DFT results

crystal & space group & theory & result \\
\hline
La$_3$RhO$_6$ & #148 & r2SCAN shifted to the HSE06 gap & photon energy at which the direct absorption coefficient reaches 1 μm⁻¹ 3.37 eV; calculated blueshift of the absorption onset from the bandgap 0.10 eV; photon energy at which the direct absorption coefficient reaches 10 μm⁻¹ 3.95 eV; absorption coefficient at 589 nm from direct transitions 0.00 per μm; photovoltaic efficiency limit of a 0.5 μm film from direct optical transitions 1.4 % \\
Y$_{15}$HfO$_{24}$ & #5 & r2SCAN meta-GGA & mean Y Bader volume 13.2 Å3; mean Hf Bader volume 10.7 Å3; mean O Bader volume 16.0 Å3 \\
Mg2Pt8As & P4/mmm & r2SCAN meta-GGA & R at λ = 450 nm 64 %; R at λ = 550 nm 65 %; R at λ = 633 nm 68 %; R at λ = 650 nm 69 % \\
KPbMnCl6 & C2/c & r2SCAN+U+rVV10 shifted to the HSE06 gap & refractive index n (λ → ∞) 1.88; high-frequency dielectric constant ε$_∞$ 3.52; real part of the complex refractive index at 589 nm 1.77; long-wavelength birefringence 0.178; birefringence Δn at 589 nm 0.136; photon energy at which the direct absorption coefficient reaches 1 μm⁻¹ 1.82 eV \\